Calculated properties

crystal; system; theory; result
product complex of the gas-phase ligand exchange Rh(hfac)(CO)2 + SiH2Cl2 → RhCl(CO)2 + SiH2ClOC(CF3)(CHC(CF3)(O)); "singlet; hfac: hexafluoroacetylacetonate"; ωB97X-D3(BJ); "length of the Rh–O bond that is cleaved in the reaction 3.74 angstrom; MBO(Rh–O) for the bond broken during the reaction 0.00; length of the Si–Cl bond that is cleaved in the reaction 2.66 angstrom; MBO(Si–Cl) for the bond broken during the reaction 0.36; Rh–Cl distance (bond formed in the reaction) 2.35 angstrom; Mayer bond order of the new Rh–Cl bond made by the reaction 0.55"
gas-phase ligand exchange Rh(hfac)(CO)2 + Si2H6 → RhH(CO)2 + CF3C(O)CHC(CF3)OSiH2SiH3; hfac: hexafluoroacetylacetonate; ωB97X-D3(BJ); "length of the reacting Rh–O bond in the first reactant 2.05 angstrom; Rh-O Mayer BO (reacting bond, reactant 1) 0.74; q_Hirshfeld(Rh) in the first reactant 0.25 e; length of the silicon–hydrogen bond that reacts in the second reactant 1.49 angstrom; Mayer bond order (MBO) of the reactive Si–H bond in the second reactant 0.95; Si Hirshfeld charge (reaction site, second reactant) 0.2 e"